Calculations on monoclinic WSSe (Cm) with r2SCAN+D3(BJ) yield an average interlayer distance d of 6.393 Å.